Calculated properties

Formula  Symmetry  System  Method  Remark  Result
alpha-aluminum(III) oxide  R-3c, rhombohedral  germanium–vacancy defect pair (GeAl–VO), M_tot = 1 μ_B at q = 0, M_tot = 0 μ_B at q = -1  hybrid DFT (HSE06)  such energies were too low in their lab check  vertical optical emission energy, conduction band to defect, charge 0 before capture 0.84 eV; optical ionization energy (vertical) for electron detrapping from charge -1 3.39 eV; vertical transition energy for radiative hole capture, initial charge state -1 4.73 eV; vertical excitation energy from the VBM to the defect level, initial charge state 0 7.27 eV
monoclinic hafnium(IV) oxide  -  lutetium–vacancy defect pair (LuHf–VO), O sublattice position coordinated by 3 Hf atoms, mean separation 2.08 Å, total spin magnetization 0 μB (charge state +1), 1 μB (charge state 0), metastable state of the 0 defect  DFT (r2SCAN)  such energies were too low in their lab check  vertical optical emission energy, conduction band to defect, charge +1 before capture 0.19 eV; optical ionization energy (vertical) for electron detrapping from charge 0 2.66 eV
hafnium zirconate  Pc, monoclinic  tungsten–hydrogen defect pair (W(Hf)–H(i)), total spin moment of 1 μB in the -2 charge state and 0 μB in the -3 charge state, with a metastable structure in the -2 charge state  hybrid DFT (HSE06)  the host also self-traps holes; such energies were too low in their lab check  vertical transition energy for radiative hole capture, initial charge state -3 3.87 eV
β-gallium sesquioxide  C2/m, monoclinic  nitrogen–vacancy defect pair (NO–VO), 3-fold Ga-coordinated O site (mean distance 1.91 Å) and 4-fold Ga-coordinated O site (mean distance 2.01 Å), total magnetic moment 1 μB for q = 0 and 0 μB for q = -1, metastable configuration for q = -1  DD-r²SCAN  one charge is never the lowest (negative U); the host also self-traps holes; such values missed their lab check  vertical transition energy for radiative hole capture, initial charge state -1 2.84 eV; vertical excitation energy from the VBM to the defect level, initial charge state 0 5.37 eV
elemental silicon-I  -  aluminum–gallium defect pair (AlSi–GaSi), M_tot = 0 μ_B at q = 0, M_tot = 1 μ_B at q = -1  DFT (r2SCAN)  such energies were too low in their lab check  vertical optical emission energy, conduction band to defect, charge 0 before capture 0.37 eV; optical ionization energy (vertical) for electron detrapping from charge -1 0.64 eV; vertical transition energy for radiative hole capture, initial charge state -1 0.13 eV; vertical excitation energy from the VBM to the defect level, initial charge state 0 0.41 eV
4H-carborundum  -  nitrogen–vacancy defect pair (NC–VC), h and k C sites, moment 0 μB for q = +1 and 1 μB for q = 0, metastable structure for q = 0  HISS  such values missed their lab check  vertical optical emission energy, conduction band to defect, charge +1 before capture 0.45 eV; optical ionization energy (vertical) for electron detrapping from charge 0 1.90 eV; vertical transition energy for radiative hole capture, initial charge state 0 1.78 eV; vertical excitation energy from the VBM to the defect level, initial charge state +1 3.23 eV
indium gallium zinc oxide  P2/m, monoclinic  nitrogen–hydrogen defect pair (N(O)–H(i)), ordered cation arrangement, at the O site with 2 Ga and 2 Zn nearest neighbours, mean distance 2.03 Å, net magnetization 1 μB in charge state +1 and 0 μB in charge state 0, metastable structure in charge state 0  DD-r²SCAN  one charge is never the lowest (negative U); the pair isn't bound at some charges; such values missed their lab check  vertical optical emission energy, conduction band to defect, charge +1 before capture 0.55 eV; optical ionization energy (vertical) for electron detrapping from charge 0 3.19 eV; vertical transition energy for radiative hole capture, initial charge state 0 0.90 eV; vertical excitation energy from the VBM to the defect level, initial charge state +1 3.53 eV
hexagonal La2O3  P-3m1  Sn on La's site, net spin 0 μB at charge +1 and 1 μB at charge 0, in a metastable form at charge 0  hybrid DFT (HSE06)  one charge is never the lowest (negative U); the host also self-traps holes; such energies were too low in their lab check  vertical transition energy for radiative hole capture, initial charge state 0 1.31 eV
monoclinic ZrO2  P21/c  Pt on Zr's site, net spin 0 μB at charge 0 and 1 μB at charge -1  DD-r²SCAN  one charge is never the lowest (negative U); such values missed their lab check  vertical optical emission energy, conduction band to defect, charge 0 before capture 0.93 eV; optical ionization energy (vertical) for electron detrapping from charge -1 3.94 eV
quartz-type germanium(IV) oxide  -  magnesium substituting for germanium (MgGe), net moment 4 μB in the +2 state and 3 μB in the +1 state, metastable atomic configuration in the +2 and +1 states  HISS  the same atoms are lower as another defect; such values missed their lab check  vertical optical emission energy, conduction band to defect, charge +2 before capture 4.28 eV; vertical excitation energy from the VBM to the defect level, initial charge state +2 2.63 eV
wurtzite gallium mononitride  P6_3mc, hexagonal  boron–beryllium defect pair (BGa–BeGa), M_tot = 1 μ_B at q = 0, M_tot = 0 μ_B at q = -1  DFT (r2SCAN)  the pair isn't bound at some charges; such energies were too low in their lab check  vertical optical emission energy, conduction band to defect, charge 0 before capture 1.00 eV; vertical excitation energy from the VBM to the defect level, initial charge state 0 1.37 eV
wurtzite ZnO  P63mc  As on O's site, net spin 2 μB at charge +1 and 1 μB at charge 0  DD-r²SCAN  such values missed their lab check  vertical optical emission energy, conduction band to defect, charge +1 before capture 0.87 eV; optical ionization energy (vertical) for electron detrapping from charge 0 2.27 eV; vertical transition energy for radiative hole capture, initial charge state 0 1.08 eV; vertical excitation energy from the VBM to the defect level, initial charge state +1 2.48 eV